Computed values

Task: estimate the HSE06 result for Cu2GeSe2S (Imm2).
Answer: computed energy gap 0.00 eV

When Y5Ge3 (P63/mcm) is measured, the band gap is 0 eV (metallic, no gap).
Q: What does r²SCAN give for Y₅Ge₃ (P6₃/mcm)?
A: The computed energy gap is 0.00 eV.

Q: What does HSE06 give for AuErSrSe₃ (Cmcm) (remark: 4f levels left out)?
A: The computed energy gap is 2.01 eV.

Task: estimate the HSE06 result for Ag4CdGe2S7 (Cc).
Answer: computed energy gap 1.85 eV

Q: What does r²SCAN give for α-magnesium sesquicarbide?
A: The computed energy gap is 1.98 eV.

Q: What does HSE06 give for ZnCa₂S₃ (Cc)?
A: The computed energy gap is 3.56 eV.

Task: estimate the r²SCAN result for GaSiO3 (P-31m).
Answer: computed energy gap 4.58 eV

Task: estimate the DD-r²SCANH with spin-orbit coupling result for defect chalcopyrite zinc thiogallate (I-4).
Answer: computed energy gap 4.07 eV

Q: What does r²SCAN+rVV10 give for HgAg₂SiTe₂S₂ (C2)?
A: The computed energy gap is 0.72 eV.

Q: What does HSE06 give for Zr₃O₃N₂ (Cmcm)?
A: The computed energy gap is 4.10 eV.

Task: estimate the r²SCAN result for SnGe₃O₈ (P3₂21).
Answer: computed energy gap 3.46 eV

Task: estimate the HSE06 result for NbTa₃CaO₁₁ (P6₃22).
Answer: computed energy gap 4.74 eV